Calculated properties

Task: estimate the DFT-PBEsol result for Ti2Ta2Co [I4/mmm, tetragonal].
Answer: cell length a 3.103 Å and cell length c 16.00 Å